Relaxed structures from a DFT study of Cu on In's site at the P core of the 90° Shockley partial in InP (F-43m)

They can include metastable forms and reference structures, such as a clean host or a free molecule. Learned potentials proposed many of the starting structures, and made any amorphous part.

The defect in the dipole's cell (CuIn287P288, net moment 2 μB), relaxed in r2SCAN:
576
Lattice="20.4103 -20.5032 0.021 22.9027 20.5032 -0.0398 0 0 16.707" pbc="T T T"
P 16.277 -14.107 0.02
In 18.689 -13.251 0.017
P 11.422 -10.697 0.03
P 18.673 -10.684 0.01
In 13.841 -9.816 0.008
In 21.083 -9.828 0.006
P 21.134 -7.266 0.004
P 28.295 -7.268 -0.003
In 8.951 -6.403 0.019
In 16.33 -6.405 0.001
In 23.543 -6.4 -0.001
In 30.697 -6.436 0.018
P 30.758 -3.883 -0.005
P 37.663 -3.88 0.038
P 8.858 -3.838 0.017
In 3.958 -2.994 0.006
In 18.924 -2.988 -0.001
P 3.571 -0.445 0.031
P 19.321 -0.448 -0.001
In 1.115 0.425 -0.002
In 8.174 0.437 0.044
P 36.881 2.912 0.002
P 22.063 2.988 -0.012
P 15.008 3.108 -0.01
In 39.283 3.825 -0.006
In 17.388 3.913 -0.003
In 24.488 3.861 -0.017
P 31.892 6.34 0.038
P 24.597 6.417 -0.009
P 17.443 6.452 0.004
In 34.327 7.208 0.02
In 19.837 7.296 -0.006
In 27.024 7.254 -0.002
P 12.654 9.81 -0.016
P 19.839 9.844 0.003
P 27.052 9.818 -0.006
In 15.05 10.654 0.029
In 22.235 10.704 -0.009
In 29.474 10.661 0.009
P 29.439 13.23 -0.013
P 22.177 13.259 -0.01
In 17.382 14.084 0.009
In 24.581 14.103 -0.02
P 24.454 16.66 -0.033
In 19.619 17.515 -0.01
In 31.896 3.754 0.115
P 15.006 13.192 0.081
In 14.552 0.6 0.201
In 33.158 -3.097 0.252
P 33.862 -0.654 0.793
In 12.047 0.635 1.433
P 12.745 -3.721 1.947
P 35.812 -0.477 1.859
In 12.669 -6.316 2.041
P 30.017 -0.503 1.997
In 25.382 0.443 1.985
P 11.438 3.065 2.009
In 6.752 3.901 2.034
In 13.802 3.974 2.045
In 9.065 7.306 2.035
P 22.855 20.061 2.039
P 17.622 -17.509 2.113
In 20.016 -16.659 2.103
P 19.915 -14.1 2.098
P 27.092 -14.061 2.076
In 15.023 -13.292 2.116
In 22.311 -13.243 2.092
P 15.035 -10.699 2.099
P 22.286 -10.686 2.09
P 29.453 -10.665 2.078
In 31.866 -9.877 2.087
In 10.22 -9.795 2.119
In 17.458 -9.836 2.1
In 24.682 -9.821 2.089
P 17.514 -7.263 2.102
P 24.718 -7.268 2.086
P 31.852 -7.348 2.087
P 10.233 -7.2 2.104
In 19.941 -6.409 2.094
In 27.117 -6.418 2.082
P 27.217 -3.865 2.07
P 5.218 -3.834 2.105
P 20.093 -3.846 2.097
In 7.638 -2.964 2.137
In 22.521 -2.969 2.079
In 29.618 -3.039 2.083
In 15.277 -2.945 2.066
In 36.482 -2.942 2.124
P 15.853 -0.445 2.145
P 22.929 -0.428 2.055
In 4.757 0.432 2.12
In 18.244 0.431 2.122
In 40.817 0.433 2.109
P 4.4 2.977 2.076
P 18.498 2.983 2.086
P 25.707 2.99 2.057
In 28.174 3.811 2.066
In 20.899 3.859 2.083
P 35.521 6.258 2.087
P 21.001 6.414 2.084
P 28.246 6.382 2.078
P 13.849 6.497 2.082
In 30.689 7.212 2.133
In 16.257 7.288 2.092
In 23.406 7.281 2.082
P 16.249 9.825 2.112
P 23.433 9.839 2.081
P 30.708 9.802 2.096
In 18.638 10.692 2.091
In 25.845 10.689 2.08
P 18.58 13.236 2.094
P 25.806 13.252 2.072
In 20.962 14.114 2.081
In 28.221 14.103 2.077
P 20.827 16.661 2.079
In 23.211 17.517 2.054
In 34.233 -6.498 2.214
P 7.225 -0.412 2.227
P 33.059 2.858 2.242
In 35.623 3.617 2.161
P 34.173 -3.976 2.379
In 32.357 0.387 2.578
P 12.186 -0.403 3.853
In 28.826 0.427 4.035
In 11.602 -2.911 4.096
P 26.432 -0.438 4.129
P 39.505 -0.389 4.102
P 14.911 2.985 4.122
In 39.221 3.804 4.146
In 24.507 3.854 4.15
In 10.306 3.978 4.101
P 10.267 6.504 4.123
P 24.436 16.645 4.145
P 21.233 -17.523 4.187
In 23.615 -16.654 4.184
P 16.284 -14.114 4.19
P 23.509 -14.103 4.181
In 18.689 -13.256 4.184
In 25.895 -13.241 4.175
P 11.424 -10.702 4.197
P 18.679 -10.689 4.182
P 25.858 -10.694 4.175
In 28.251 -9.855 4.169
In 13.833 -9.787 4.177
In 21.088 -9.832 4.179
P 21.139 -7.272 4.177
P 28.251 -7.321 4.171
P 13.86 -7.193 4.157
In 30.666 -6.577 4.179
In 16.311 -6.378 4.187
In 23.544 -6.403 4.173
In 9.024 -6.287 4.194
P 30.643 -4.062 4.154
P 16.427 -3.809 4.195
P 23.682 -3.846 4.167
P 37.688 -3.849 4.184
P 9.052 -3.671 4.193
In 3.932 -3.007 4.184
In 18.898 -2.971 4.181
In 26.091 -2.983 4.158
In 40.029 -2.889 4.17
P 3.551 -0.459 4.168
P 19.339 -0.436 4.237
In 1.129 0.426 4.154
In 14.643 0.426 4.203
In 21.778 0.438 4.173
P 36.895 2.776 4.19
P 29.364 2.943 4.177
P 22.082 2.988 4.163
P 7.92 3.126 4.15
In 17.315 3.843 4.165
P 31.89 6.325 4.238
P 17.407 6.397 4.179
P 24.614 6.417 4.161
In 34.329 7.202 4.164
In 12.667 7.318 4.17
In 19.805 7.263 4.171
In 27.039 7.268 4.162
P 12.649 9.847 4.173
P 19.825 9.815 4.173
P 27.077 9.84 4.163
In 15.059 10.648 4.207
In 22.221 10.686 4.169
In 29.502 10.706 4.174
P 22.169 13.239 4.163
P 29.502 13.293 4.159
In 17.388 14.117 4.175
In 24.569 14.091 4.158
In 8.264 0.619 4.324
In 31.885 3.733 4.33
P 15.032 13.177 4.254
Cu 37.475 0.591 4.394
In 32.938 -3.108 4.454
P 32.273 -0.622 5.085
In 10.96 0.631 5.798
P 30.196 -0.629 5.927
P 36.254 -0.408 5.988
In 40.823 0.419 6.121
In 29.598 -3.117 6.229
In 25.344 0.46 6.244
P 25.686 3.002 6.25
P 11.431 3.089 6.194
In 20.891 3.847 6.247
In 28.137 3.846 6.235
In 35.704 3.807 6.211
In 13.85 3.887 6.233
P 13.838 6.432 6.242
In 9.07 7.305 6.222
In 23.406 7.269 6.248
P 18.584 13.222 6.249
P 25.801 13.239 6.244
In 20.964 14.112 6.247
In 28.215 14.087 6.242
P 20.827 16.66 6.222
In 23.211 17.522 6.231
P 22.876 20.071 6.207
P 17.613 -17.519 6.265
In 20.008 -16.666 6.273
P 19.909 -14.104 6.275
P 27.094 -14.057 6.273
In 15.071 -13.235 6.268
In 22.307 -13.248 6.272
P 15.053 -10.659 6.264
P 22.281 -10.689 6.27
P 29.458 -10.66 6.259
In 10.221 -9.798 6.282
In 17.477 -9.822 6.267
In 24.677 -9.826 6.263
In 31.863 -9.848 6.285
P 17.528 -7.258 6.262
P 24.711 -7.273 6.263
P 31.857 -7.316 6.291
P 10.231 -7.202 6.281
In 19.952 -6.407 6.264
In 27.113 -6.439 6.262
In 12.667 -6.321 6.265
P 5.207 -3.854 6.263
P 27.197 -3.888 6.256
P 20.099 -3.849 6.259
P 12.734 -3.724 6.264
In 7.624 -2.977 6.261
In 22.525 -2.976 6.257
In 15.242 -2.922 6.301
In 36.518 -2.927 6.259
P 7.062 -0.455 6.3
P 22.928 -0.435 6.265
In 4.656 0.439 6.261
In 18.096 0.437 6.303
P 4.398 2.989 6.251
P 18.478 2.978 6.255
In 6.757 3.904 6.269
P 20.998 6.406 6.255
P 28.235 6.408 6.259
P 35.565 6.383 6.259
In 30.677 7.24 6.298
In 16.239 7.268 6.269
P 16.243 9.809 6.291
P 23.431 9.829 6.254
P 30.702 9.821 6.269
In 18.635 10.678 6.258
In 25.845 10.677 6.251
In 34.25 -6.482 6.353
P 15.617 -0.376 6.407
P 33.254 2.924 6.416
P 34.215 -3.947 6.457
In 33.972 0.441 6.725
P 10.533 -0.472 8.068
In 37.35 0.367 8.123
In 29.141 0.433 8.164
In 28.281 -9.804 8.345
P 13.889 -7.231 8.335
P 37.687 -3.908 8.331
P 16.474 -3.843 8.348
P 23.693 -3.837 8.346
In 11.278 -2.954 8.266
In 26.103 -2.955 8.334
P 26.637 -0.429 8.25
P 39.767 -0.445 8.284
In 1.134 0.428 8.348
In 21.739 0.444 8.332
P 36.883 2.92 8.341
P 7.942 2.996 8.33
P 22.062 2.99 8.342
P 29.4 2.974 8.3
P 15.008 3.108 8.342
In 39.289 3.829 8.321
In 10.286 3.945 8.297
In 17.388 3.913 8.349
In 24.487 3.864 8.336
P 24.596 6.419 8.345
P 10.259 6.475 8.305
In 34.319 7.225 8.342
In 12.666 7.279 8.329
In 19.837 7.297 8.345
In 27.023 7.256 8.349
P 12.654 9.811 8.335
P 19.838 9.845 8.35
P 27.051 9.82 8.347
In 22.236 10.701 8.342
P 29.438 13.231 8.34
P 22.179 13.255 8.337
In 17.395 14.06 8.338
In 24.583 14.102 8.333
P 24.457 16.659 8.318
In 19.636 17.509 8.321
P 21.235 -17.521 8.361
In 23.618 -16.654 8.363
P 16.28 -14.103 8.365
P 23.52 -14.097 8.359
In 18.693 -13.248 8.362
In 25.897 -13.199 8.352
P 11.419 -10.685 8.379
P 18.675 -10.681 8.361
P 25.881 -10.652 8.351
In 13.841 -9.812 8.357
In 21.086 -9.826 8.357
P 21.137 -7.263 8.357
P 28.31 -7.255 8.351
In 8.95 -6.403 8.371
In 16.331 -6.403 8.354
In 23.546 -6.397 8.352
In 30.713 -6.414 8.367
P 30.796 -3.855 8.351
P 8.857 -3.837 8.37
In 3.961 -2.996 8.36
In 18.923 -2.987 8.352
P 3.584 -0.445 8.389
P 19.32 -0.447 8.353
In 8.172 0.438 8.399
In 31.897 3.754 8.435
P 31.89 6.343 8.387
P 17.443 6.451 8.355
In 15.05 10.654 8.378
In 29.474 10.662 8.359
P 15.01 13.193 8.427
In 33.207 -3.061 8.613
In 14.551 0.6 8.553
P 33.958 -0.598 9.218
In 12.047 0.634 9.786
P 36.015 -0.623 10.095
P 12.745 -3.721 10.301
P 30.043 -0.495 10.338
In 25.382 0.446 10.334
P 17.633 -17.509 10.449
P 19.915 -14.097 10.449
P 27.092 -14.06 10.43
In 22.314 -13.241 10.444
P 22.287 -10.684 10.443
P 29.452 -10.665 10.431
In 31.865 -9.881 10.438
In 24.684 -9.818 10.441
P 31.849 -7.351 10.439
P 24.722 -7.265 10.438
In 19.942 -6.408 10.446
In 27.122 -6.413 10.433
In 12.669 -6.315 10.395
P 27.227 -3.859 10.421
P 20.092 -3.845 10.45
In 36.525 -3.129 10.446
In 22.52 -2.968 10.43
In 29.628 -3.033 10.43
In 15.276 -2.945 10.42
P 22.93 -0.426 10.407
In 40.854 0.443 10.392
P 4.402 2.978 10.431
P 18.498 2.985 10.44
P 25.706 2.992 10.41
P 11.438 3.064 10.362
In 35.563 3.699 10.417
In 28.172 3.814 10.414
In 6.753 3.902 10.389
In 20.898 3.861 10.437
In 13.802 3.972 10.397
P 35.511 6.305 10.427
P 20.999 6.417 10.438
P 28.244 6.384 10.43
P 13.848 6.495 10.434
In 9.065 7.305 10.389
In 16.258 7.284 10.444
In 23.405 7.281 10.436
P 23.432 9.84 10.435
P 30.706 9.806 10.448
In 18.64 10.683 10.443
In 25.845 10.689 10.435
P 18.583 13.229 10.441
P 25.806 13.251 10.427
In 20.97 14.097 10.43
In 28.221 14.102 10.431
P 20.837 16.649 10.416
In 23.222 17.511 10.406
P 22.87 20.06 10.396
In 20.035 -16.654 10.451
In 15.031 -13.283 10.452
P 15.036 -10.694 10.451
In 10.218 -9.792 10.471
In 17.461 -9.834 10.451
P 17.515 -7.261 10.455
P 10.233 -7.198 10.458
P 5.218 -3.835 10.461
In 7.638 -2.965 10.492
P 15.853 -0.444 10.498
In 4.76 0.433 10.48
In 18.243 0.432 10.476
In 30.685 7.218 10.477
P 16.249 9.822 10.461
In 34.233 -6.523 10.563
P 7.227 -0.413 10.584
P 33.041 2.876 10.591
P 34.171 -3.994 10.738
In 32.368 0.398 10.961
P 12.187 -0.404 12.206
P 39.577 -0.433 12.419
In 28.829 0.425 12.375
In 37.082 0.418 12.352
P 21.234 -17.52 12.542
In 23.62 -16.653 12.539
P 16.276 -14.111 12.54
P 23.507 -14.103 12.535
In 18.692 -13.257 12.537
In 25.894 -13.242 12.529
P 18.676 -10.692 12.535
P 25.855 -10.695 12.529
In 28.249 -9.858 12.522
In 13.834 -9.788 12.531
In 21.087 -9.835 12.532
P 21.137 -7.274 12.53
P 28.248 -7.323 12.524
P 13.861 -7.194 12.511
In 30.663 -6.585 12.533
In 16.311 -6.378 12.541
In 23.543 -6.404 12.524
In 9.024 -6.288 12.55
P 30.64 -4.068 12.504
P 16.427 -3.809 12.549
P 23.681 -3.847 12.517
P 9.053 -3.672 12.548
In 3.933 -3.007 12.541
In 18.898 -2.971 12.534
In 26.089 -2.983 12.505
In 11.602 -2.911 12.451
P 3.545 -0.459 12.526
P 26.434 -0.437 12.475
In 1.124 0.431 12.519
In 21.778 0.439 12.526
P 29.358 2.943 12.528
P 14.911 2.985 12.476
P 22.081 2.989 12.517
P 36.853 2.966 12.505
P 7.919 3.124 12.505
In 17.314 3.843 12.519
In 39.29 3.825 12.492
In 24.507 3.855 12.503
In 10.305 3.975 12.455
P 17.406 6.398 12.533
P 24.614 6.418 12.516
P 10.266 6.502 12.476
In 34.317 7.212 12.523
In 12.666 7.312 12.522
In 19.805 7.264 12.526
In 27.039 7.268 12.517
P 12.646 9.841 12.525
P 19.822 9.818 12.532
P 27.076 9.839 12.518
In 22.221 10.684 12.525
In 29.502 10.706 12.529
P 22.168 13.239 12.522
P 29.502 13.293 12.514
In 17.397 14.063 12.54
In 24.569 14.089 12.514
P 24.435 16.646 12.503
In 19.634 17.531 12.495
P 11.422 -10.696 12.552
P 37.698 -3.893 12.561
P 19.339 -0.436 12.591
In 14.643 0.426 12.557
P 31.881 6.34 12.592
In 15.059 10.631 12.558
P 15.03 13.16 12.605
In 8.267 0.617 12.681
In 31.865 3.757 12.675
In 32.934 -3.125 12.816
P 32.241 -0.64 13.43
In 10.957 0.63 14.15
P 30.17 -0.639 14.282
P 36.137 -0.49 14.504
In 40.783 0.427 14.539
P 11.432 3.087 14.548
P 17.603 -17.518 14.628
In 20.013 -16.668 14.63
P 19.901 -14.108 14.631
P 27.091 -14.061 14.626
In 22.302 -13.252 14.627
In 15.072 -13.242 14.635
P 15.051 -10.666 14.617
P 22.276 -10.694 14.624
P 29.452 -10.668 14.612
In 31.858 -9.862 14.638
In 10.222 -9.802 14.644
In 17.475 -9.826 14.623
In 24.673 -9.83 14.616
P 17.527 -7.261 14.615
P 24.704 -7.278 14.616
P 31.844 -7.331 14.645
P 10.232 -7.205 14.636
In 19.951 -6.409 14.618
In 27.106 -6.445 14.615
In 12.667 -6.322 14.62
P 5.207 -3.855 14.619
P 20.099 -3.851 14.612
P 27.183 -3.895 14.605
P 12.734 -3.725 14.618
In 29.582 -3.131 14.578
In 7.623 -2.978 14.615
In 22.525 -2.978 14.609
In 36.505 -3.028 14.642
P 22.929 -0.437 14.615
In 4.655 0.437 14.617
In 25.344 0.458 14.593
P 4.396 2.987 14.607
P 18.478 2.979 14.609
P 25.686 3.001 14.603
In 20.891 3.846 14.601
In 28.137 3.843 14.594
In 6.756 3.902 14.623
In 13.85 3.886 14.587
P 13.838 6.431 14.597
P 20.997 6.406 14.61
P 28.235 6.405 14.614
P 35.559 6.387 14.615
In 9.067 7.299 14.576
In 16.239 7.266 14.624
In 23.405 7.269 14.603
P 16.243 9.807 14.648
P 23.431 9.829 14.61
P 30.702 9.822 14.625
In 18.634 10.675 14.622
In 25.845 10.676 14.606
P 18.581 13.223 14.631
P 25.801 13.238 14.599
In 20.963 14.107 14.608
In 28.215 14.086 14.597
P 20.823 16.662 14.596
In 23.209 17.522 14.589
P 22.84 20.071 14.557
In 34.241 -6.521 14.708
In 15.243 -2.923 14.655
P 7.06 -0.456 14.654
In 18.096 0.437 14.657
In 35.651 3.819 14.65
In 30.674 7.243 14.662
P 34.189 -3.991 14.813
P 15.617 -0.376 14.761
P 33.221 2.928 14.766
In 33.825 0.438 15.128
P 10.535 -0.472 16.421
In 29.127 0.427 16.531
In 11.278 -2.954 16.62
P 26.627 -0.433 16.604
P 21.227 -17.523 16.718
In 23.612 -16.658 16.717
P 23.515 -14.101 16.713
In 25.892 -13.205 16.705
P 25.874 -10.659 16.705
In 28.273 -9.815 16.7
P 13.889 -7.235 16.688
P 16.474 -3.844 16.702
P 23.688 -3.839 16.7
In 26.098 -2.96 16.69
P 39.719 -0.441 16.675
In 37.281 0.341 16.651
In 21.741 0.441 16.685
P 7.943 2.995 16.683
P 29.4 2.968 16.657
In 10.286 3.944 16.651
P 10.259 6.474 16.659
In 12.666 7.278 16.683
